Crystal & Case & Theory & Remark & Result \\
\hline
isolated neutral Tc–Hf atom pair & lowest electronic state found, head-on collision, vs. center-of-mass energy & scalar-relativistic CCSD(T) & not checked against measurements; lacks spin-orbit coupling, which matters here; less sure, as one determinant describes the pair poorly & distance of closest approach (at 1 eV) 1.669 Å; distance of closest approach (at 3 eV) 1.620 Å; distance of closest approach (at 10 eV) 1.509 Å; distance of closest approach (at 30 eV) 1.354 Å \\
isolated neutral He–Zr atom pair & lowest electronic state found, head-on collision, vs. center-of-mass energy & scalar-relativistic ωB97M-V & not checked against measurements & distance of closest approach (at 1000 eV) 0.2559 Å; distance of closest approach (at 3000 eV) 0.1446 Å \\
isolated neutral S–V atom pair & lowest electronic state found, head-on collision, vs. center-of-mass energy & scalar-relativistic CCSD(T) & not checked against measurements; less sure, as one determinant describes the pair poorly & distance of closest approach (at 30 eV) 1.174 Å \\
isolated neutral Ti–In atom pair & lowest electronic state found, head-on collision, vs. center-of-mass energy & scalar-relativistic MP2 & not checked against measurements & distance of closest approach (at 1 eV) 2.157 Å; distance of closest approach (at 3 eV) 1.970 Å; distance of closest approach (at 10 eV) 1.701 Å; distance of closest approach (at 30 eV) 1.407 Å; distance of closest approach (at 100 eV) 1.099 Å; distance of closest approach (at 300 eV) 0.836 Å \\
isolated neutral Ar–Ta atom pair & lowest electronic state found, head-on collision, vs. center-of-mass energy & scalar-relativistic Hartree-Fock & not checked against measurements; lacks spin-orbit coupling, which matters here & distance of closest approach (at 1 eV) 2.418 Å; distance of closest approach (at 3 eV) 2.062 Å; distance of closest approach (at 10 eV) 1.728 Å; distance of closest approach (at 30 eV) 1.421 Å; distance of closest approach (at 100 eV) 1.099 Å \\
isolated neutral Se–Sb atom pair & lowest electronic state found, head-on collision, vs. center-of-mass energy & scalar-relativistic r²SCAN & not checked against measurements & distance of closest approach (at 1000 eV) 0.669 Å; distance of closest approach (at 3000 eV) 0.4721 Å \\
an isolated pair of neutral Nb and Cs atoms & lowest electronic state found, head-on collision, by centre-of-mass energy & scalar-relativistic PBE0 & not checked against measurements & distance of closest approach (at 1 eV) 2.295 Å; distance of closest approach (at 3 eV) 2.112 Å; distance of closest approach (at 10 eV) 1.841 Å; distance of closest approach (at 30 eV) 1.573 Å; distance of closest approach (at 100 eV) 1.265 Å; distance of closest approach (at 300 eV) 0.980 Å \\
isolated neutral Be–Hf atom pair & lowest electronic state found, head-on collision, vs. center-of-mass energy & scalar-relativistic Hartree-Fock & not checked against measurements; lacks spin-orbit coupling, which matters here & distance of closest approach (at 1 eV) 1.965 Å; distance of closest approach (at 3 eV) 1.741 Å; distance of closest approach (at 10 eV) 1.362 Å; distance of closest approach (at 30 eV) 1.063 Å; distance of closest approach (at 100 eV) 0.798 Å \\
an isolated pair of neutral Al and Te atoms & lowest electronic state found, head-on collision, by centre-of-mass energy & scalar-relativistic LDA & not checked against measurements & distance of closest approach (at 1 eV) 1.787 Å; distance of closest approach (at 3 eV) 1.717 Å; distance of closest approach (at 10 eV) 1.558 Å; distance of closest approach (at 30 eV) 1.324 Å; distance of closest approach (at 100 eV) 1.026 Å; distance of closest approach (at 300 eV) 0.787 Å \\
isolated neutral O–Co atom pair & lowest electronic state found, head-on collision, vs. center-of-mass energy & scalar-relativistic r²SCAN & not checked against measurements & distance of closest approach (at 300 eV) 0.548 Å; distance of closest approach (at 1000 eV) 0.3793 Å; distance of closest approach (at 3000 eV) 0.2362 Å \\
isolated neutral Ga–Ge atom pair & lowest electronic state found, head-on collision, vs. center-of-mass energy & scalar-relativistic CCSD(T) & not checked against measurements & distance of closest approach (at 1 eV) 1.812 Å; distance of closest approach (at 3 eV) 1.699 Å; distance of closest approach (at 10 eV) 1.494 Å; distance of closest approach (at 30 eV) 1.261 Å; distance of closest approach (at 100 eV) 1.004 Å; distance of closest approach (at 300 eV) 0.798 Å \\
isolated neutral P–S atom pair & lowest electronic state found, head-on collision, vs. center-of-mass energy & scalar-relativistic r²SCAN & not checked against measurements & distance of closest approach (at 1 eV) 1.490 Å; distance of closest approach (at 3 eV) 1.444 Å; distance of closest approach (at 10 eV) 1.333 Å; distance of closest approach (at 30 eV) 1.165 Å; distance of closest approach (at 100 eV) 0.901 Å; distance of closest approach (at 300 eV) 0.638 Å \\